Crystal; Case; Method; Result
gas-phase reaction SiH(CH3)3 + HCOOH → SiH(CH3)2(OCHO) + CH4; -; ωB97X-D3(BJ); "new Si–O bond length in the first product 1.71 angstrom; MBO of the newly formed Si–O bond in product 1 0.98; charge on Si in the first product from Hirshfeld population analysis 0.43 e; length of the new hydrogen–carbon bond in the second reaction product 1.10 angstrom; MBO(H–C) for the new bond in the second product 1.00"
third transition state in the aqueous cleavage of the Si-O bond of Si(OH)3-OHf(OH)3 (a cluster model of a silicate of Hf) by OH⁻; "3 further explicit waters, etchant at 1 mol/L, associative path; at this point: Si-O breaks"; B3LYP-D4/C-PCM; "silicon–oxygen separation along the bond to the leaving group 2.297 angstrom; modulus of the imaginary frequency ωi 174 1/cm"
second intermediate in the aqueous cleavage of the Si-O bond of Si(OH)3-OAl(OH)3⁻ (a cluster model of a silicate of Al) by H3PO4; "3 further explicit waters, etchant at 1 mol/L, associative path; at this point: adduct"; B3LYP-D4/C-PCM; silicon–oxygen separation along the bond to the leaving group 2.006 angstrom
the intermediate in the aqueous cleavage of the Si-O bond of SiH3-OSiH3 (a cluster model of hydrogen silsesquioxane) by OH⁻; "3 further explicit waters, etchant at 1 mol/L, associative path; at this point: adduct"; B3LYP-D4/C-PCM; silicon–oxygen separation along the bond to the leaving group 1.875 angstrom